## Fe3Co7 [P-6m2], Zn substituting for Co (site 1 of 4), 4.76% Zn
r2SCAN results
average DOS within approximately ±0.4 eV of the Fermi level: 0.903 states/eV per atom
spin polarization P close to the Fermi level: -70.83 %
total spin magnetic moment of the cell: 57.6 Bohr magnetons
largest local magnetic moment (spin contribution): 2.667 Bohr magnetons

## Ca4CuGa [#97], neutral interstitial O atom, cell size N_atoms = 24
r2SCAN results
average DOS within approximately ±0.4 eV of the Fermi level: 0.748 states/eV per atom